According to r²SCAN, Zr3Co8Zn in R3m has a zirconium 4d density of states at the Fermi energy per eV per zirconium atom of 0.60, a cobalt 3d density of states at the Fermi energy per eV per cobalt atom of 1.12 and a zinc 3d density of states at the Fermi energy per eV per zinc atom of 0.011. At the r²SCAN level, orthorhombic intermetallic CrCo5Ir6 in Immm, No. 71 shows a chromium 3d density of states at the Fermi energy per eV per chromium atom of 0.56, a cobalt 3d density of states at the Fermi energy per eV per cobalt atom of 1.22 and an iridium 5d density of states at the Fermi energy per eV per iridium atom of 0.83.